ZrRuSb in P63mc
functional: DFT (r2SCAN)
density: 8.82 g/cm³
energy above competing phases: 109 meV/atom
cohesive energy: 5.44 eV/atom
states at Fermi level: 0.69 per eV per atom

yttrium disilicide in P4_2/mmc
functional: r²SCAN+rVV10
density: 4.22 g/cm³
cohesive energy: 5.24 eV/atom
states at Fermi level: 0.526 per eV per atom
experiment: YSi2 (phase not stated): density 4.39 g/cm³